Simulation summary

Q: What does HSE06 on r2SCAN geometries give for an H atom (neighbours Zn at 1.63 Å (which has 3 O), In at 1.83 Å (4 O); nearest O at 2.63 and 2.63 Å) at interstitial H (charge -1; as H on metal; nearest metals Zn at 1.6 Å, In at 1.8 Å, In at 3.4 Å, In at 3.4 Å and Zn at 3.4 Å) in amorphous InGaZnO4 quenched at 3 K/ps (remark: such values missed their lab check, which had only other elements; a learned potential made the glass; usually not the lowest form at this charge; includes a lasting rearrangement of the glass)?
A: The electric quadrupole coupling constant C_Q of the ²H nucleus is 0.080 MHz and the quadrupolar asymmetry parameter ηQ is 0.31.